Simulation summary

| Formula | Space group | System | Theory | Remark | Result |
|---|---|---|---|---|---|
| monoclinic hafnium dioxide | - | vacancy–H defect pair (V<sub>Hf</sub>–H<sub>i</sub>), in its lowest form at each charge | HSE06 | it may have changed its form; not checked against measurements | formation energy change ΔE<sub>form</sub> at the VBM for defect charge -1 (uniaxial stress ∥ [100], -1% strain) 43 meV |
| amorphous Al2O3 with 7.2 OH per nm² | - | MoO2Cl2 adsorbed on a full inhibitor layer of butyl(dimethylamino)dimethylsilane (bound by SiMe2(nBu)(NMe2) + H* → SiC6H15* + C2H7N; 2.7 per nm²), less one molecule per cell,, 1.11 nm² cell | transition-state theory on ωB97M-V//r2SCAN+rVV10 | not checked against measurements; one patch of a glass that a learned potential made; the reference layer relaxed to a lower form; the slab has a lower form; with estimated vibrations | Arrhenius activation energy for molecular desorption (400 °C) 1.05 eV; lg(k<sub>des</sub>/s⁻¹), molecular desorption, T = 250 °C 8.1; lg(k<sub>des</sub>/s⁻¹), molecular desorption, T = 400 °C 10.4; lg(k<sub>des</sub>/s⁻¹), molecular desorption, T = 550 °C 11.8 |
| sinoite (disilicon dinitride oxide) | - | vacancy–vacancy defect pair (V<sub>O</sub>–V<sub>Si</sub>), charge 0, spin 1, about C1 symmetry, nucleus: Si with 1 O at 1.64 Å and 3 N at 1.71 to 1.74 Å, 4.55 Å from the atom with the most spin | r2SCAN on HSE06 geometries | the ground state is unsure | integrated spin magnetization in the atom's Voronoi volume 0.012 electrons |
| reaction Rh(acac)3* + H* → Rh(acac)2* + Hacac* on Rh(111) | - | Hacac: acetylacetone (enol), acac: acetylacetonate | harmonic transition-state theory on optB88-vdW//rev-vdW-DF2 | the same calculation in rev-vdW-DF2 missed its lab check on barriers; only an estimate, as no saddle converged | log₁₀(k<sub>1</sub>/s⁻¹), forward step, per site with θ = 1 for each adsorbed reactant, T = 200 °C -2.3; log₁₀(k<sub>1</sub>/s⁻¹), forward step, per site with θ = 1 for each adsorbed reactant, T = 300 °C 0.6; log₁₀(k<sub>1</sub>/s⁻¹), forward step, per site with θ = 1 for each adsorbed reactant, T = 400 °C 2.6; base-10 logarithm of the per-site reverse rate constant in s⁻¹ at 300 °C and unit coverages -6.8 |
| amorphous phase of InGaZnO<sub>4</sub> (270 K/ps quench) | - | Ga atom (neighbours O at 1.80, 1.83 and 1.90 Å; nearest metal In at 2.95 Å; 1.83 Å from the defect) with the most spin in its sphere at an O vacancy (charge +1; the missing O was bonded to 2 In and 1 Ga; nearest metals Ga at 1.8 Å, In at 2.0 Å, In at 2.5 Å, Ga at 3.5 Å and In at 3.5 Å) | HSE06 on r2SCAN geometries | not checked against measurements; a learned potential made the glass; this method's Ga and In couplings were 30 to 70% too small in two measured radicals; the isotropic part lacks core polarization; this form is never the stable one in HSE06 | isotropic ⁶⁹Ga hyperfine interaction A<sub>iso</sub> 2190 MHz; principal ⁶⁹Ga hyperfine coupling constant of smallest magnitude 2116 MHz; principal ⁶⁹Ga HFCC (middle in magnitude) 2119 MHz; ⁶⁹Ga hyperfine coupling A<sub>zz</sub> (largest-magnitude principal value) 2337 MHz |
| Ru(acac)2(CO)2 adsorbed on Ru/Si-terminated CsCl-type RuSi(110) | - | acac: acetylacetonate | optB88-vdW//rev-vdW-DF2 | the same calculation in rev-vdW-DF2 missed its lab check | adsorption energy (negative values indicate binding) -1.07 eV; energy of formation from Ru(s), CH<sub>4</sub>(g), H<sub>2</sub>O(g) and H<sub>2</sub>(g) 12.71 eV |
| MoSi2 | I4/mmm | free-standing 0.82 nm diameter [110] nanowire, 18 atoms per repeat, as Mo6Si12, 300 K, current along the wire | RPBE on rescaled r2SCAN geometries | not checked against measurements; functionals differ widely on its moments; its moments gain little, and may vanish with more k-points | G<sub>ball</sub> (ΔE<sub>F</sub> = -0.2 eV) 3.12 G₀; G<sub>ball</sub> (ΔE<sub>F</sub> = -0.1 eV) 5.06 G₀; G<sub>ball</sub> (ΔE<sub>F</sub> = +0.1 eV) 4.38 G₀; G<sub>ball</sub> (ΔE<sub>F</sub> = +0.2 eV) 3.19 G₀ |
| gas-phase reaction MoCp2H2 + NH3 → MoCp2H(NH2) + H2 | - | - | ωB97M-V//PBE0-D3(BJ) | not checked against measurements | enthalpy of reaction at 298 K 78.1 kJ/mol; reaction Gibbs energy, Δ<sub>r</sub>G, at T = 298 K and p = 1 bar 85 kJ/mol; reaction Gibbs energy, Δ<sub>r</sub>G, at T = 500 K and p = 1 bar 88 kJ/mol; reaction Gibbs energy, Δ<sub>r</sub>G, at T = 700 K and p = 1 bar 90 kJ/mol |
| ZrTiAs | #139 | r2SCAN structure | r2SCAN+SOC + Boltzmann transport with a constant mean free path | the same calculation in r2SCAN missed its lab check; so anisotropic that a polycrystal's value can lie far from the mean | apparent charge-carrier density from the modulus of the mean Hall constant at 295 K 0.726 ×10²² cm⁻³; Hall mobility per nm of mean free path at 295 K 4.86 cm²/(V s) |
| breakup of surface-bound N<sub>2</sub> into 2 adsorbed N on RuAl(100) terminated by Al | - | - | harmonic transition-state theory on RPBE//rev-vdW-DF2 | - | base-10 logarithm of the per-site reverse rate constant in s⁻¹ at 300 °C and unit coverages -2.8; log10 of the probability of reaction per surface impingement from the gas at 300 °C -14.4 |
| a parallel bilayer of PtSe2 on HfS2 in AbC BcA stacking | - | sites lettered from the bottom, anions in capitals, strained to a common lattice | rev-vdW-DF2 with spin-orbit coupling | not checked against measurements | calculated band gap 0.3 eV |
| the reaction SiH2I2* → SiHI2* + H* on Cu(111) | - | - | rev-vdW-DF2 | this method missed its lab check; an adsorbate has partly split; the barrier may be far too high, as the path may not begin at the reactant's lowest pose; it probably has a faster way to split; only an estimate, as no saddle converged; a reactant or product has no intact minimum | E<sub>a</sub> from the adsorbed reactant 0.58 eV |
| monoclinic P21/c Hf<sub>0.5</sub>Zr<sub>0.5</sub>O<sub>2</sub> with 6.25% cation-site Ba doping and 3.12% of O sites vacant for charge compensation | - | clamped to the polar phase's (001) plane at +2% biaxial strain, in its own lowest orientation, one quasi-random Hf15Zr15Ba2O62 cell | r2SCAN+rVV10 | - | mean Bader net atomic charge on barium 1.54 e; mean Bader net atomic charge on hafnium 2.71 e; mean Bader net atomic charge on zirconium 2.67 e; mean Bader net atomic charge on oxygen -1.35 e |
| gas-phase reaction MoCl2(OiPr)3 → MoCl(OiPr)3 + Cl | - | - | PBE0-D3(BJ) | - | bond-breaking enthalpy at 298 K 290.3 kJ/mol; ΔrS(298 K, 1 bar) 134 J/(mol K) |
| gaseous AlCl(SH) | - | name: chloro(sulfanyl)aluminium | binary-encounter-Bethe (BEB) theory on Hartree-Fock orbitals with an ωB97M-V threshold | not checked against measurements | maximum total EI cross section 10.3 Å²; electron energy E<sub>max</sub> at peak ionization cross section 60 eV |
| boron-doped Al<sub>0.67</sub>Sc<sub>0.33</sub>N, hexagonal BN-like polymorph with planarity enforced, 16.7% cation-site doping | - | clamped to the wurtzite phase's (0001) plane at 0% biaxial strain, one quasi-random Al24Sc16B8N48 cell | r2SCAN+rVV10 | - | volume per cation 21.20 Å^3; c/a ratio 1.469; average in-plane stress (positive = tensile, negative = compressive) -9.4 GPa |